First-principles data

[ωB97M-V//r2SCAN+rVV10] β-Si3N4(0001) slab whose surface carries 6.0 F atoms and 6.0 NH species per nm², ligand transfer F* + Si(CH3)4 → CH3* + SiF(CH3)3, which hands CH3 to a top Si atom (originally bonded to 3 N and 1 F), surface area of 1.50 nm² per cell (remark: r2SCAN+rVV10 missed its lab check on barriers; a lower path may exist): activation barrier relative to the adsorbed state = 3.44 eV, relative energy of the transition state, with the separated reactants as zero = 3.03 eV, backward barrier from the adsorbed product state = 3.60 eV, overall activation barrier including product desorption (maximum energy increase from any state to a subsequent one) = 3.44 eV
[optB88-vdW//r2SCAN+rVV10] dried a-SiO2 with strained, exposed Si sites and 1.4 free OH/nm², reaction O-H* + RuO4 → O-RuO3(OH)*, A = 1.45 nm² per cell (remark: r2SCAN+rVV10 missed its lab check on barriers; one patch of a glass that a learned potential made; the slab has a lower form): activation energy from the adsorbed state = 1.38 eV, transition-state level, with the zero of energy at the separated reactants = 0.58 eV